With RPBE, we obtain for Ni3Sn4 (space group C2/m) (remark: not checked against measurements) a Fermi surface area summed over both spins of 21.1 Å⁻², a mean Fermi velocity of 6.37 ×10⁵ m/s and a density of states at the Fermi level of 0.425 states/(eV atom).